Computed values

r2SCAN predicts that the NaMg2AlS4 (100) surface in I-42m (12.0 Å slab) has an ionization energy of 6.28 eV.